PBEsol, from the optical spectrum gives intermetallic LiSn2 (P4/mmm, #123) (wavelength: 800, thickness: 10) an ω_p,intra of 8.32 eV.
r2SCAN, from the optical spectrum predicts that intermetallic NiCuAl2 (P4/mmm, #123) has an ω_p,intra of 6.95 eV.
r2SCAN, from the optical spectrum predicts that Mg3Pd4Tl (Im-3m) has an ω_p,intra of 5.62 eV.
PBEsol, from the optical spectrum predicts that hafnium tantalum oxide (HfTa15O35) (Amm2, #38) (wavelength: 633, thickness: 10) has an ω_p,intra of 3.69 eV.
r2SCAN+rVV10, from the optical spectrum gives Ti2CF2 (R-3m, #166) an ω_p,intra of 4.25 eV.
r2SCAN, from the optical spectrum gives calcium platinum silicide (CaPt2Si) (I4/mcm, #140) an ω_p,intra of 4.08 eV.
r2SCAN+rVV10, from the optical spectrum gives MoReO4F2 (P4/mmm, #123) an ω_p,intra of 5.41 eV.
r2SCAN, from the optical spectrum predicts that hafnium copper silicide (HfCuSi) (Pnma, #62) has an ω_p,intra of 3.34 eV.
r2SCAN, from the optical spectrum gives intermetallic Ca3Au4 (R-3, #148) an ω_p,intra of 3.58 eV.
r2SCAN, from the optical spectrum gives Nb2Te (P4/nmm) an ω_p,intra of 2.41 eV.
r2SCAN+rVV10, from the optical spectrum predicts that barium magnesium telluride (Ba4Mg21Te5) (P321, #150) (wavelength: 633, thickness: 10) has an ω_p,intra of 2.34 eV.
PBE, from the optical spectrum gives ThSbTe (P4/nmm, #129) (wavelength: 633, thickness: 10) an ω_p,intra of 4.09 eV.